Computed values

At the hybrid DFT (HSE06) level, a substitutional carbon impurity neighboring a substitutional platinum impurity (CSi–PtSi) in silicon (charge -1, spin 1/2, about Cs symmetry, nucleus: Pt with 1 C at 2.19 Å and 3 Si at 2.34 to 2.40 Å, part of the defect and with the most spin) (remark: transition-metal guests' couplings missed their lab check; the orbital term is left out, and may be large) shows an axial ¹⁹⁵Pt hyperfine coupling b (A∥ = a + 2b) of 247 MHz.
According to hybrid DFT (HSE06), platinum replacing zinc (PtZn) in zinc oxide (charge +1, spin 1/2, about Cs symmetry, nucleus: Pt with 5 O at 2.03 to 2.21 Å, part of the defect and with the most spin) (remark: transition-metal guests' couplings missed their lab check; the orbital term is left out, and may be large) has an axial ¹⁹⁵Pt hyperfine coupling b (A∥ = a + 2b) of 235 MHz.